First-principles data

Crystal; System; Method; Remark; ¹⁷O quadrupolar coupling constant C_Q [MHz]
amorphous In-Ga oxide (In:Ga = 1:5); O atom (bonded to 4 Ga at 1.89 to 2.28 Å), defect-free, quenched sample 4; LAK on r2SCAN geometries; "such values missed their lab check; a learned potential made the glass"; -3.17
amorphous gallium zinc oxide with an atomic Ga:Zn ratio of 5:1; "O atom (bonded to 3 Ga; to 4 Ga without the defect; 3.94 Å from the defect) at two interstitial H from a split H2 (charge 0; as one H on metal and a hydroxyl; the metals nearest to either H are Ga at 1.6 Å, Ga at 2.4 Å, Ga at 2.5 Å, Zn at 2.8 Å and Ga at 3.0 Å)"; HSE06 on r2SCAN geometries; "such values missed their lab check; a learned potential made the glass"; 4.42
amorphous indium zinc oxide with an atomic In:Zn ratio of 5:1; "O atom (bonded to 3 In and 1 Zn; 2.81 Å from the defect) (the higher in coupling of 2 such) at an O vacancy with one H 4.1 Å away (charge +1; as H on metal; the missing O was bonded to 4 In; the metals nearest to the vacant site are In at 2.2 Å, In at 2.3 Å, In at 2.5 Å, In at 2.7 Å and Zn at 2.9 Å)"; HSE06 on r2SCAN geometries; "such values missed their lab check; a learned potential made the glass; the sign means little, as η is near 1"; -1.48